hydroxylated monoclinic HfO2(-111), with 2.3 terminal OH and 2.3 bridging OH per nm², surface O atom (bonded to 3 Hf, and to Si of the adsorbate; 0.9 Å below the adsorbate-free surface's top heavy atom) beside intact adsorbed SiPh(OMe)3, coverage 0.76 per nm² | r²SCAN+rVV10 | shortest O-Hf bond distance 2.15 angstrom | longest O–Hf bond length 2.36 angstrom | distance from surface O to the bonded Si atom of the adsorbate 1.92 angstrom